Calculated properties

r²SCAN-D4/SMD//B3LYP-D4 gives the aqueous cleavage of the B-N bond of B(OH)2-NHB(NH2)2 (a cluster model of boron nitride) by water (helped by H3PO4) (associative pathway, 3 additional explicit waters, etchant concentration 1 mol/L) (remark: this method missed its lab check) a ΔG(separated reactants → reactant complex) at 25 °C of -13.4 kJ/mol, a Gibbs energy of activation Δ‡G for TS1 measured from the isolated reactants (formation of the B-O bond, 25 °C) of 32.4 kJ/mol, a G_rel of the 1st intermediate (adduct, T = 25 °C, referenced to separated reactants) of 10.8 kJ/mol, a second-intermediate free energy referenced to the free reactants (adduct, 25 °C) of -3.5 kJ/mol, a free energy at 25 °C of the third activated complex (cleavage of the B-N bond) with the separated reactants taken as zero of 12.4 kJ/mol and a ΔG of the product complex vs. separated reactants (25 °C) of -34.7 kJ/mol.

r²SCAN ΔSCF on r²SCAN+rVV10 geometries predicts that a Ru atom (in C9H10O3Ru; bonded to 4 C and O, and to 2 Ru of the surface) of reacted tricarbonyl(2,3-dimethylbutadiene)ruthenium (split into C8H10O2Ru (on Ru) and CO (on Ru)) on clean Ru(0001) surface (θ = 0.99 nm⁻²) (remark: its lab check passed, but had no case like this; other products may be lower; less sure for a transition metal in a compound) has a Ru 3d5/2 binding energy (referenced to the Fermi level, calibrated to one measured line) of 280.25 eV, a Ru 3d5/2 relative binding energy (substrate line set to zero) of 0.26 eV, an initial-state contribution to the substrate-referenced ruthenium 3d5/2 binding-energy shift of -0.18 eV and a core-hole screening contribution to the Ru 3d5/2 BE shift relative to the substrate signal of 0.44 eV.

harmonic transition-state theory on optB88-vdW//rev-vdW-DF2 gives the reaction Zn(iPr-amd)(C2H5)* → Zn(C2H5)* + iPr-amd* on Co(0001) (iPr-amd: N,N'-diisopropylacetamidinate) (remark: the same calculation in rev-vdW-DF2 missed its lab check on barriers) a decadic logarithm of the forward rate coefficient in s⁻¹ at 200 °C of 10.4, a decadic logarithm of the forward rate coefficient in s⁻¹ at 300 °C of 10.7, a decadic logarithm of the forward rate coefficient in s⁻¹ at 400 °C of 10.8, a log10 kb (s⁻¹ per site, unit coverages) at 300 °C of 7.0 and a common logarithm of the reaction probability per molecule striking the surface from the gas at 300 °C of 0.0.

r²SCAN predicts that an O atom (neighbours Ga at 1.93 Å (which has 4 O), Ga at 1.97 Å (5 O), Zn at 2.04 Å (5 O), Zn at 2.04 Å (4 O); 2.94 Å from the defect) at an O vacancy holding one H (charge +1; as H on metal; the missing O was bonded to 2 Ga and 2 Zn; nearest metals Zn at 1.8 Å, Zn at 2.0 Å, Ga at 2.5 Å, Zn at 3.0 Å and Ga at 3.0 Å) in amorphous Ga-Zn oxide (Ga:Zn = 1:1) (remark: such values missed their lab check; a learned potential made the glass) has a ¹⁷O quadrupolar coupling constant C_Q of -2.93 MHz and an asymmetry parameter η of the electric field gradient tensor of 0.77.

transition-state theory on HSE06-D3(BJ)//r²SCAN+rVV10 gives the reaction O-H* + MoCl5 → O-MoCl4* + HCl at a full inhibitor layer of (dimethylamino)dimethyl(octyl)silane (bound by SiMe2(nOct)(NMe2) + H* → SiC10H23* + C2H7N; 2.7 per nm²), less one molecule per cell, on amorphous Al2O3 with 7.2 OH per nm² (1.11 nm² cell, gas at 10 Pa) (remark: not checked against measurements; energies may be too low, as the slab itself rearranged; one patch of a glass that a learned potential made; the slab has a lower form; with estimated vibrations) a log10 of the net rate per site in s⁻¹ at 250 °C, ignoring competing reactions of 0.1, a log10 of the net rate per site in s⁻¹ at 400 °C, ignoring competing reactions of -0.3 and a log10 of the net rate per site in s⁻¹ at 550 °C, ignoring competing reactions of -0.5.

harmonic transition-state theory on optB88-vdW//rev-vdW-DF2 predicts that the reaction MoO(Cp)* → MoO* + (Cp)* on Mo(110) (remark: the same calculation in rev-vdW-DF2 missed its lab check on barriers) has a decadic logarithm of the forward rate coefficient in s⁻¹ at 200 °C of 4.0, a decadic logarithm of the forward rate coefficient in s⁻¹ at 300 °C of 5.6, a decadic logarithm of the forward rate coefficient in s⁻¹ at 400 °C of 6.7 and a log10 kb (s⁻¹ per site, unit coverages) at 300 °C of 8.6.

transition-state theory on r²SCAN+rVV10 predicts that the reaction Si-F + H2O → Si-OH + HF of one molecule with one Si-F bond in FSG (SiOF) with 7 at.% F (modeled as Si36F8O68) (single site chosen for low TS energy, bond length: 1.59 Å, attacked Si coordination: 1 F + 3 O, leaving F coordination: 1 Si) (remark: not checked against measurements; the glass is a bond-switching model; no tunnelling or back reaction) has a base-10 logarithm of the ZPE-inclusive rate prefactor in s⁻¹ at 25 °C of 12.7, an intrinsic rate constant at 400 °C with the molecule in place at the bond (log10 of the value in s⁻¹) of 3.6, a base-10 logarithm of the per-bond reaction rate in s⁻¹ under equilibrium with the gas phase (p = 1 bar, T = 400 °C) of -0.3, a base-10 logarithm of the ZPE-inclusive rate prefactor in s⁻¹ at 400 °C of 11.9, an intrinsic rate constant at 900 °C with the molecule in place at the bond (log10 of the value in s⁻¹) of 6.8 and a base-10 logarithm of the per-bond reaction rate in s⁻¹ under equilibrium with the gas phase (p = 1 bar, T = 900 °C) of 1.9.

r²SCAN-D4//ωB97X-D3(BJ) gives gaseous Sn(OH) (name: hydroxotin) (remark: not checked against measurements) a vertical ionization potential of 6.97 eV, an adiabatic IE of 6.79 eV, an E(neutral) − E(anion) with both at the neutral equilibrium geometry of 0.87 eV, an electron affinity E(optimized neutral) − E(optimized anion) of 0.97 eV and a vertical detachment energy of the anion of 1.02 eV.